First-principles data

| crystal | space group | case | method | remark | result |
|---|---|---|---|---|---|
| clean wz-ZnO(10-10) surface | - | B atom (in BCl2; bonded to 2 Cl, and to O of the surface) of reacted BCl3 (split into BCl2 (on O and Zn) and Cl (on Zn)), at a coverage of 0.75/nm² | r2SCAN ΔSCF on r2SCAN+rVV10 geometries | not checked against measurements; other products may be lower; less sure, as electrons probably drifted into a level that the hole pulls down | B 1s CLS relative to B coordinated to 3 Cl in an isolated BCl3 molecule -1.48 eV; final-state relaxation contribution to the B 1s chemical shift from boron bonded to 3 chlorine atoms in the free BCl3 molecule -1.39 eV |
| alpha-BeO | - | B substituting for Be adjacent to Li substituting for Be (B_Be–Li_Be), charge 0, atom: B with 4 O at 1.45 to 1.53 Å, part of the defect | HSE06 ΔSCF on r2SCAN geometries | such values missed their lab check, which had only other elements | B 1s core-level shift with respect to B_Be in the +1 charge state -0.75 eV |
| h-BN | P63/mmc | B on N's site next to O on N's site, at the measured lattice, charge -1, atom: B with 4 B at 1.54 to 1.94 Å, part of the defect | PBEsol ΔSCF on r2SCAN geometries | such values missed their lab check, which had only other elements | EB(B 1s) − EB(B 1s, perfect crystal) -6.92 eV |